Computed values

Formula  Symmetry  System  Functional  Remark  Formation energy E_f [eV]
CdHg4Mg2Te7  Cm, no. 8  neutral Hg vacancy (site 1 of 4), 42-atom host supercell, chemical potentials taken from the elemental phases  SevenNet-l3i5 (machine-learned potential)  -  0.8
Br2N3S2V  P-1, no. 2  neutral antisite S on the N sublattice (site 2 of 3), 32-atom host supercell, chemical potentials taken from the elemental phases  r2SCAN+D3(BJ)  -  0.0
AgCo4Ni3  P2/m, no. 10  neutral Ni vacancy (next to 2 Ag, 7 Co and 3 Ni), 32-atom host supercell, chemical potentials taken from the elemental phases  MACE-MPA-0 (machine-learned potential)  -  1.4
Bi3In12Sn  P4/mmm, no. 123  neutral In vacancy (site 1 of 5), 32-atom host supercell, chemical potentials taken from the elemental phases  PBEsol  -  0.5
Cu5Ni  Amm2, no. 38  neutral antisite Cu on the Ni sublattice, 36-atom simulation cell, Ni-rich chemical potentials  r2SCAN  -  -0.2
BrClSn  Pnma, no. 62  neutral H interstitial, 24-atom host supercell, chemical potentials taken from the elemental phases  r2SCAN  doubtful: it includes the strain energy of another functional's geometry  2.6
ScInAl6N8  P3m1  neutral O interstitial, 48-atom cell, from the pure elements  HSE06  doubtful: it includes the strain energy of another functional's geometry  0.4
Al2Ga2NP3  R3m, no. 160  neutral N vacancy, 32-atom host supercell, chemical potentials taken from the elemental phases  LDA  doubtful: it includes the strain energy of another functional's geometry  2.7
ordered HgS0.1Se0.1Te0.8  P1, no. 1  neutral O interstitial, 40-atom host supercell, chemical potentials taken from the elemental phases  r2SCAN  -  -0.6
Rb2MgZnF6  P4/mmm  neutral Rb vacancy, 30-atom cell, from the pure elements  PET-OMat-S (machine-learned potential)  -  5.7
As6BGa5  Cm, no. 8  neutral As vacancy (site 3 of 6), 72-atom host supercell, chemical potentials taken from the elemental phases  AM05  doubtful: it includes the strain energy of another functional's geometry  2.6
As4S3Sc8  C2/m, no. 12  neutral Sc vacancy (next to 2 As and 3 S), 30-atom host supercell, chemical potentials taken from the elemental phases  PET-MAD-S 1.6 (machine-learned potential)  -  2.4
Sc5Al3N8  P4mm  neutral Sc vacancy (site 3 of 4), 32-atom cell, from the pure elements  rSCAN  doubtful: it includes the strain energy of another functional's geometry  9.7
AlCo2Mo  Fm-3m, no. 225  neutral antisite Al on the Co sublattice, 32-atom host supercell, chemical potentials taken from the elemental phases  HSE06  doubtful: it includes the strain energy of another functional's geometry  0.9
InSe2Y  R3m, no. 160  neutral antisite In on the Se sublattice (3-fold site), 28-atom host supercell, chemical potentials taken from the elemental phases  r2SCAN  doubtful: a label or description may not fit the structure that was computed  3.9
Ga3Sr3Zn8  P-1, no. 2  neutral Zn vacancy (9-fold site), 28-atom host supercell, chemical potentials taken from the elemental phases  PET-MAD-S 1.6 (machine-learned potential)  doubtful: a label or description may not fit the structure that was computed  0.7